With transition-state theory on r²SCAN+rVV10, we obtain for a single Mo adatom on Mo(110) with Au in a quarter of its top layer (remark: not checked against measurements; the adatom is metastable, as it's lower once it enters or rearranges the surface; the added element's arrangement is assumed) a rate constant k_hop(25 °C) per path, easiest direction of 4.6e-12 s⁻¹, a rate constant k_hop(100 °C) per path, easiest direction of 2.7e-07 s⁻¹, a rate constant k_hop(250 °C) per path, easiest direction of 0.076 s⁻¹ and a rate constant k_hop(400 °C) per path, easiest direction of 79 s⁻¹. Calculations on the gas-phase reaction Ir(EtCp)(CO)2 → Ir(CO)2 + EtCp with r²SCAN+rVV10//PBE0-D3(BJ) (remark: not checked against measurements; spin-orbit coupling is treated only roughly) yield a molar reaction enthalpy at 298 K of 387.1 kJ mol⁻¹. Calculations on gaseous Zr(NH2)(NMe2) (name: amido(dimethylamido)zirconium) with ωB97X-D3(BJ) (remark: a ground state's spin is unsure) yield a q_Hirshfeld(Zr) of 0.31 e, an amido ligand charge (Hirshfeld) of -0.19 e and a Hirshfeld group charge q(NMe₂) of -0.12 e. With transition-state theory on r²SCAN+rVV10, we obtain for the reaction Mo(NtBu)2(NMe2)2 → Mo(NtBu)2(NMe2)* + NMe2* (Mo(NtBu)2(NMe2)2 = bis(tert-butylimido)bis(dimethylamido)molybdenum) at a full inhibitor layer of 3-hexyne (bound by hexyne → C6H9* + ½ H2; 2.8 per nm²) on clean TiN(100) (1.78 nm² supercell, gas pressure 10 Pa) (remark: not checked against measurements; an unconfirmed saddle; its electronic state is in doubt; the inhibitors move aside, over an unknown barrier; with estimated vibrations) an Ea(from adsorbed state, 250 °C) in the Arrhenius rate law of 2.14 eV, a log10(ν / s⁻¹) of the reaction out of the adsorbed state at 250 °C of 8.6, a log10[k(250 °C)/s⁻¹] for the adsorbed precursor state reacting of -12.0 and a log10(r_fwd / s⁻¹) per site at 250 °C, reverse reaction neglected of -21.2. Calculations on CHC/CoAl(110) with mixed Al/Co termination with optB88-vdW//rev-vdW-DF2 (remark: the same calculation in rev-vdW-DF2 missed its lab check) yield a ΔE_form (ref. CH4(g) and H2(g)) of 2.46 eV. With ωB97M-V//r²SCAN+rVV10, we obtain for the reaction Mg(C5H5)2(g) + H* → MgC5H5* + C5H6(g) (exchange with a surface group; the molecule's C atom bonds to the surface group's H atom, and the rest of the molecule stays on the surface) at a surface P atom on H-covered In0.5Ga0.5P(001)-2×2 (one H on each dimer, 1.28 nm² cell) (remark: not checked against measurements; one random arrangement of the alloy) a ΔE_ads before reaction (negative if bound) of -1.04 eV, a reaction energy ΔE, separated reactants → separated products of 0.10 eV, a pre-desorption reaction energy, from separated reactants to adsorbed products of -0.31 eV and a desorption energy E_des (gaseous product) of 0.41 eV. With DFT (r2SCAN), we obtain for Pt_Si in RhSi (space group No. 62) a point-defect relaxation volume from a 192-site supercell calculation of 5.9 Å^3, a d_min(defect–Si) of 2.42 Å, a distance of the Pt defect atom from the centre of its site of 0.17 Å and a QTAIM charge of the Pt defect atom of -0.86 e. Calculations on the gas-phase dissociation 1-C4H8 → CH3CH2CHCH + H (parent molecule: 1-butene) with B2GP-PLYP-D3(BJ)//ωB97X-D3(BJ) (remark: not checked against measurements) yield a bond dissociation energy at 0 K of 4.66 eV. With transition-state theory with Eckart tunneling on ωB97M-V//ωB97X-D3(BJ), we obtain for the gas-phase reaction Hf(CH3O)(MeCp)2(CH3) + SiH3NHSiH3 → Hf(N(SiH3)2)(MeCp)2(CH3) + CH3OH (second reactant: a molecular model of an imide bridge; surface modeled: silicon nitride) (remark: not checked against measurements) a log10 of the bimolecular rate constant in cm³/(molecule·s) at 100 °C (high-pressure limit) of -25.6, a log10 of the bimolecular rate constant in cm³/(molecule·s) at 200 °C (high-pressure limit) of -23.9, a log10 of the bimolecular rate constant in cm³/(molecule·s) at 300 °C (high-pressure limit) of -22.7 and a log10 of the bimolecular rate constant in cm³/(molecule·s) at 400 °C (high-pressure limit) of -21.9. With B3LYP-D4/C-PCM, we obtain for transition state 2 of the aqueous-phase In(OH)2(H2O)-AsH2 + HBr reaction (In–As scission, cluster model of InAs) (3 further explicit waters, etchant at 1 mol/L, its parts already together, a path on which the metal first binds the new group; at this point: 3 H transfers) an In–As(leaving group) distance of 2.599 Å and a modulus of the imaginary frequency ωi of 937 cm-1. With ωB97M-V, we obtain for the gas-phase reaction In(NMe2)3 + H2S → In(NMe2)2(SH) + HNMe2 (remark: not checked against measurements; the reactants first form a complex; the barrier from the reactants' complex may be much higher) a one-step enthalpic barrier at 298 K, measured from the isolated reactants of -28.0 kJ mol⁻¹, a ΔG^‡ at 298 K, 1 bar for one step, referenced to isolated reactants of 21 kJ mol⁻¹, a ΔG^‡ at 500 K, 1 bar for one step, referenced to isolated reactants of 53 kJ mol⁻¹, a ΔG^‡ at 700 K, 1 bar for one step, referenced to isolated reactants of 85 kJ mol⁻¹ and a S(TS) − ΣS(separated reactants) at 298 K and 1 bar, one step of -165 J/(mol K). With r²SCAN+rVV10, we obtain for the Ru_5 cluster on a 1T-SnS2 monolayer (no reaction with the surface) (remark: this method missed its lab check; a much lower form may have been missed; rests on an intact structure that is metastable against reacting with the surface; the flat form isn't level) an energy of the heaped or upright form less the flat-lying form of -1.76 eV. With DFT (r2SCAN), we obtain for an O atom (bonded to 1 Ga and 3 Zn; 3.99 Å from the defect) at interstitial H (charge +1; as a hydroxyl; nearest metals Ga at 2.5 Å, Zn at 2.6 Å, In at 2.8 Å, In at 2.8 Å and In at 3.0 Å) in non-crystalline In–Ga–Zn oxide with [In]:[Ga]:[Zn] = 2:2:1 (remark: such values missed their lab check; a learned potential made the glass) a ¹⁷O quadrupole coupling constant (C_Q) of -1.95 MHz and a quadrupole asymmetry parameter η of 0.46. Calculations on an O atom (bonded to 1 Ga and 2 Zn; 3.00 Å from the defect) at an O vacancy holding two H (charge 0; as two H on metals; the missing O was bonded to 2 In and 1 Ga; nearest metals In at 1.8 Å, Ga at 1.8 Å, In at 2.3 Å, Ga at 3.1 Å and Ga at 3.2 Å) in amorphous In-Ga-Zn oxide (In:Ga:Zn = 1:3:2) with DFT (r2SCAN) (remark: not checked against measurements; a learned potential made the glass; with the core hole its sign may differ) yield an O 1s XPS binding energy shift (initial-state approximation) referenced to the mean of all O sites in the defect-free film of -0.39 eV and a defect-induced initial-state shift in the O 1s binding energy of the same atom of 0.03 eV. With RPBE-D3//r²SCAN+rVV10, we obtain for SiBr4 on an a-HfO2 surface with an OH density of 6.7 nm⁻² (coverage 0.84 per nm², reacted: split into SiBr3 (on O) and Br (on Hf), 1 Br-Si bond opened) (remark: not checked against measurements; one small patch, and a learned potential made the glass; other products may be lower) a reactive adsorption energy from the gas (negative if exothermic) of -2.06 eV. Calculations on the gas-phase dissociation Mo(C2H4)(CO)3 → Mo(C2H4)(CO)2 + CO with B2GP-PLYP-D3(BJ)//ωB97X-D3(BJ) (remark: not checked against measurements) yield a bond dissociation energy at 0 K of 2.01 eV. Calculations on interstitial O in InGaZnO4 (space group P2/m) (Ga and Zn ordered in rows, charge +1, spin 1/2, about Cs symmetry, nucleus: In with 6 O at 2.14 to 2.26 Å, 5.71 Å from the atom with the most spin, mean of 2 alike) with r²SCAN on HSE06 geometries (remark: the state is in doubt; the isotropic part lacks core polarization) yield a ¹¹⁵In isotropic hyperfine constant of -16.0 MHz and an axial component of the ¹¹⁵In hyperfine tensor, (A∥ − a_iso)/2 of 0.75 MHz. With a collision-limit estimate on ωB97M(2)//PBE0-D3(BJ), we obtain for the gas-phase reaction W(NEtMe)5 → W(NEtMe)4 + NEtMe (remark: not checked against measurements) a common logarithm of an upper bound on the high-pressure-limit rate constant in s⁻¹ at 200 °C of 0.1, a common logarithm of an upper bound on the high-pressure-limit rate constant in s⁻¹ at 300 °C of 3.7 and a common logarithm of an upper bound on the high-pressure-limit rate constant in s⁻¹ at 400 °C of 6.1. With DFT (r2SCAN), we obtain for Ca-doped, O-deficient tetragonal HfO2 (P42/nmc) with Ca on 3.12% of cation sites and compensating vacancies on 1.56% of O sites (in-plane cell vectors of the polar phase's (111) plane scaled by -3% biaxial strain, own orientation of lowest energy, one special quasi-random Hf31CaO63 cell) (remark: not checked against measurements; the tetragonal cell is distorted, and is tetragonal only on average) a shortest cell edge in the pseudocubic setting of 5.122 Å, a bpc (apc ≤ bpc ≤ cpc) of 5.124 Å and a length of the longest pseudocubic cell edge of 5.268 Å. Calculations on a C atom (bonded to 1 C at 1.47 Å and 3 Si at 1.83 to 1.92 Å; bonded to the added C; 3.4 Å into the 4H-SiC from the interface at the C face (000-1) of 4H-SiC) at interstitial C (charge -1; spin moment 1 μB; 2.2 Å into the 4H-SiC from the interface at the C face (000-1) of 4H-SiC) in a stack of SiO2 on polar 4H-SiC surfaces with HSE06 ΔSCF (remark: atoms' shifts narrowly missed their lab check; one small model of the interface; the mean of any spin-split line) yield a ΔEB(C 1s) relative to the same atom in the defect-free system of -0.48 eV. Calculations on the reaction Hf(NMe2)4 → Hf(NMe2)3* + NMe2* (Hf(NMe2)4 = tetrakis(dimethylamido)hafnium) at a full inhibitor layer of 3-hexyne (bound by hexyne → C6H9* + ½ H2; 3.4 per nm²) on clean W(110) surface (1.48 nm² supercell, gas pressure 10 Pa) with transition-state theory on rev-vdW-DF2//r²SCAN+rVV10 (remark: not checked against measurements; from a constrained structure, not a true saddle; with estimated vibrations) yield a log10[k(250 °C)/s⁻¹] for the adsorbed precursor state reacting of -27.3. Calculations on atomic N on the Pt(111) surface (the most weakly bound atom of an adsorbed layer of 4.2 N atoms/nm² (2 per cell), with the others left on the surface, most stable site) with rev-vdW-DF2 (remark: metastable, as a structure with two adatoms bonded lies lower) yield a N vib. freq. (fixed host, min. of 3 modes) of 464 cm-1, a N vibrational frequency (second highest of three modes, frozen lattice) of 466 cm-1 and a N vib. freq. (fixed host, max. of 3 modes) of 517 cm-1. Calculations on a C dangling bond (backed by three Si) near the interface of Al2O3 on 4H-SiC(0001) (1.0 Å into the 4H-SiC from interface 2, the C face, (000-1), of 4H-SiC against Al2O3, total charge 0, reaction: C-H → bare C + H in a nearby bond) with r²SCAN + transition-state theory with a kT/h prefactor (remark: one path at one site in one model; the same calculation in HSE06 missed its lab check) yield an order of magnitude, log10(k/s⁻¹), of the forward rate with zero-point vibrational energy correction at 125 °C of -23.4 and an order of magnitude, log10(k/s⁻¹), of the forward rate with zero-point vibrational energy correction at 400 °C of -8.3. Calculations on the reaction CH2C(CH)C(CH2)O* → CH2C(C)C(CH2)O* + H* on Ru(10-11) with harmonic transition-state theory on rev-vdW-DF2 (remark: this method missed its lab check on barriers) yield a decadic logarithm of the forward rate coefficient in s⁻¹ at 200 °C of 9.3, a decadic logarithm of the forward rate coefficient in s⁻¹ at 300 °C of 10.0, a decadic logarithm of the forward rate coefficient in s⁻¹ at 400 °C of 10.6 and a 300 °C reverse rate constant per site at unit coverages, log10(k/s⁻¹) of 4.6.